Calculated properties

formula  symmetry  system  theory  remark  result  measured
Ag8Hg3Sn4TcTe8Se8  C2, #5  -  r²SCAN+rVV10  -  crystal density 6.36 g/cm3; energy above the convex hull of competing phases 120 meV per atom; crystal binding energy relative to isolated atoms 2.95 eV per atom  -
Sn2O3  R-3, #148  -  r²SCAN+rVV10  -  crystal density 5.64 g/cm3; energy above the convex hull of competing phases 85 meV per atom; crystal binding energy relative to isolated atoms 4.77 eV per atom  -
NaAc3GeTe3  I4_132, #214  -  r²SCAN+rVV10  -  net magnetic moment μ 0.0 μB/atom  -
rock-salt BaO  Fm-3m, #225  -  PBE0  -  computed E_g^dir 4.03 eV; crystal density 6.02 g/cm3; energy above the convex hull of competing phases -509 meV per atom  smallest direct gap 3.98 eV (NaCl type, single crystal, 2 K, direct gap at X point), density 6.001 g/cm³ (rock salt, 296 K, X-ray density)
AgGaP2S6  P-31c, #163  -  r²SCAN+rVV10  -  crystal density 3.50 g/cm3; energy above the convex hull of competing phases 19 meV per atom; crystal binding energy relative to isolated atoms 3.57 eV per atom  -
Ti2NbOs2Au2(001) slab  I4/mmm, #139  -  r²SCAN  on (001), next to Au  r2SCAN H2O(g) dissociative chemisorption barrier 1.07 eV; H2O dissociation barrier relative to the adsorbed molecule at the r2SCAN level 1.30 eV; transition-state energy E_TS for dissociative adsorption of H2O (r²SCAN) 1.07 eV; r2SCAN dissociative adsorption energy of H2O (adjacent fragments) 0.61 eV  -
Ta2WMo2O14(001) slab  C2/m, #12  -  band alignment in G0W0 (on r²SCAN's bands)  -  quasiparticle ionisation energy (IE) from G_0W_0 9.71 eV; electron affinity χ of the lowest-energy surface from G_0W_0 6.16 eV  -
LaSc(BO3)2  R-3  -  r²SCAN  -  ΔH_f -3.3 eV per atom  -
KIr3O6(001) slab  Cmcm, #63  slab: large  RPBE  relaxed again to a volume 8% larger than its try's  DFT (RPBE) adsorption energy for O* 3.18 eV; OOH adsorption energy using the revised PBE functional of Hammer, Hansen and Nørskov 3.47 eV; RPBE-calculated ΔE_ads(O) − ΔE_ads(OOH) -0.30 eV  -
Zn16GaZr18N36  P3m1, #156  -  r²SCAN  -  shear modulus G 83 GPa; Young modulus 217 GPa  -
Hf3Ni3Pt9In  P-6m2  neutral Hf vacancy, Hf-rich  r²SCAN  -  E_form 5.1 eV  -
Cs6Br7  P2/m  -  r²SCAN+rVV10  -  ΔH_f -1.9 eV per atom  -